* CoAg [P4/mmm, No. 123]: PBEsol D(E) averaged from about 0.2 eV below to about 0.2 eV above E$_{F}$ 1.110 states/eV per atom, DOS spin polarization near E$_{F}$ -72.11 %, maximum local spin moment 1.769 μB
* Na2SO [P31m], -2% biaxial strain in the (0001) plane: MACE-MPA-0 (machine-learned potential) strain energy 3.277 meV/atom, ⟨σ$_{∥}$⟩ (tension positive) -1.502 GPa